First-principles data

With r2SCAN+rVV10, we obtain for the etch step Cl2(g) → Cl (on the site's neighbour Si and the site's own Sn) + Cl (on the site's own Sn), with the surface's Si-Sn (the named bond) parted (the first reaction of Cl2 near the Sn-Si back bond of (*Si)2SnCl2; once the site has reacted with 1 Cl2; Sn in place of the reacting Si atom) on dimerized Si(100)-(2×1) with one terminal Si-Cl bond per dimer atom (1.18 nm² surface cell) (remark: this method missed its lab check on barriers; a higher saddle may lie on the way; another bond may react more easily; includes the strain of a crowded layer) an activation energy from the adsorbed state of 0.93 eV, a transition state energy E_TS referenced to the free reactants of 0.67 eV, a reverse barrier of 2.90 eV and an overall activation energy (maximum energy increase from any state to any subsequent state) of 0.93 eV.
Calculations on the reaction O-H* + O-Cu(hfac)* → (O)2Cu* + Hhfac (later ligand exchange; following O-H* + Cu(hfac)2 → O-Cu(hfac)* + Hhfac; the grafted Cu is bonded to one O and one OH of the surface) on amorphous SiO2 with 4.1 OH per nm² (1.45 nm² cell) with RPBE//r2SCAN+rVV10 (remark: r2SCAN+rVV10 missed its lab check on barriers; a higher saddle may lie on the way; a lower path may exist; may be largely strain; one patch of a glass that a learned potential made) yield an E_a of 1.60 eV, an E_a,rev (from adsorbed products) of 0.07 eV and a maximum uphill energy along the full pathway through desorption, from any state to any later one of 1.60 eV.
With HSE06-D3(BJ)//r2SCAN+rVV10 with a CCSD(T) cluster correction, we obtain for the etch step (*Ge)GeH2Cl + H(g) → *Ge• + GeH3Cl(g) (H• breaking the last Ge-Ge back bond) on Ge(111) with one H bonded to every outermost Ge atom (1.25 nm² surface cell) (remark: this method missed its lab check on barriers; semilocal DFT tends to lower or remove radicals' barriers) an activation energy from the adsorbed state of 0.30 eV, an apparent activation barrier relative to the separated reactants of 0.29 eV, a reverse activation barrier relative to the adsorbed products of 1.44 eV and an effective activation energy E_a,eff (largest uphill climb from any state to a later one, desorption included) of 0.34 eV.
Calculations on the reaction N-H* + Nb(OEt)5 → N-Nb(OEt)4* + EtOH (first ligand exchange) on β-Si3N4(0001) terminated with 6.0 NH2 and 6.0 NH groups per nm² (1.50 nm² supercell) with RPBE//r2SCAN+rVV10 (remark: r2SCAN+rVV10 missed its lab check on barriers) yield an activation energy from the adsorbed state of 0.85 eV, a transition state energy E_TS referenced to the non-interacting reactants of 1.73 eV, an activation barrier for the reverse reaction, starting from the adsorbed products of 0.25 eV and a maximum rise in energy from any state to a later one on the full reaction and desorption profile of 1.73 eV.
Calculations on the reaction Ga(C2H5)3(g) → Ga(C2H5)2* + C2H5* (dissociative adsorption; Ga(C2H5)2 goes to the In adatom and C2H5 to the In rest atom) at an adatom and the nearest rest atom (bare In and bare In) on clean InN(0001) with a 2×2 In-adatom reconstruction (1.30 nm² surface cell) with HSE06-D3(BJ)//r2SCAN+rVV10 (remark: r2SCAN+rVV10 missed its lab check on barriers; a barrierless path may exist; a lower path may exist) yield an activation energy from the adsorbed state of 0.25 eV, a relative energy of the transition state (zero = separated reactants) of -1.42 eV, a reverse barrier of 0.30 eV and an overall activation energy, largest rise from any state to a later one of 0.25 eV.